Simulation summary

TaCl5 on clean Ru(0001), 0.99 intact molecules per nm²; rev-vdW-DF2; shortest bond from adsorbate Ta to surface Ru: 2.51 Å